Computed values

r2SCAN+rVV10 predicts that ScSeBr in Pmmn has a density of 4.23 g/cm^3, an energy relative to the most stable decomposition products of 2 meV atom⁻¹ and a cohesive energy of 4.76 eV/atom.